DFT results

* Ga2O3 [Ia-3]: LC-ωPBE+SOC calculated band gap E_g 10.00 eV [measured: Ga2O3 (C2/m): band gap 4.9 eV (direct)]
* ZrTiB4 [Immm, No. 71]: optB88-vdW formation energy from the elements -1.05 eV atom⁻¹
* LaInSc2Te2 [P4mm]: LDA density of states N(E) averaged over approximately E_F ± 0.4 eV 0.893 states/eV per atom
* Cs2FeCdC6N6 [Fm-3m, No. 225], at a pressure of 2 GPa: PET-MAD-S 1.6 (machine-learned potential) atomic volume 18.6 Å³/atom
* HfTiPt2W2 [Imm2]: r2SCAN+rVV10 density of states N(E) averaged over approximately E_F ± 0.2 eV 0.955 states/eV per atom
* LiTiRhPb [F-43m], -0.5% uniaxial strain along [001]: MS-B86bl E(ε) − E(0) 0.181 meV per atom, uniaxial stress (tension positive) -0.652 GPa
* La2SbSe [P4/mmm, No. 123]: LDA density of states N(E) averaged over approximately E_F ± 0.2 eV 0.372 states/eV per atom, average Fermi velocity 7.079 10⁵ m/s, VRH shear modulus G 38.16 GPa, aggregate Young's modulus Y (VRH) 97.05 GPa, C11 118.2 GPa, C12 75.61 GPa
* Cu2SnBr6 [R-3, No. 148], at a pressure of 2 GPa: HSE06+D3 frequency of the lowest Γ-point optical mode (negative values denote imaginary frequencies) 40.51 cm-1
* Mn2Fe2HfZrSi4 [C222, No. 21]: r2SCAN+rVV10 net spin moment 0.97 μB per atom
* HfWSi2C4 [P3m1]: RPA@r2SCAN formation energy from the elements 0.09 eV atom⁻¹
* Zn2GeSiP4 [I-4, No. 82]: r2SCAN+D3(BJ)-ATM formation energy from the elements -0.34 eV atom⁻¹
* ScTiFe2Re2 [Imm2]: SOGGA (remark: doubtful: the cell and its end members may not have kept one structure) excess enthalpy over a mechanical mixture of F-43m ScTiFe4 and F-43m ScTiRe4 28.89 meV per atom
* MgPbSeS [P1, No. 1]: LDA atomic volume 23.9 Å³/atom
* V2Ni2PtPd [Pmm2, No. 25], under biaxial strain of -1.5% in the (100) plane: WC atomic volume 12.4 Å³/atom
* BaLaZn2Si2 [P-3m1]: SevenNet-l3i5 (machine-learned potential) K_0 56 GPa
* Sc3CoCu2 [P2/m, No. 10]: r²SCAN density of states N(E) averaged over approximately E_F ± 0.4 eV 0.650 states/eV per atom, spin polarization near E_F -2.03 %, largest local magnetic moment (spin contribution) 1.225 μB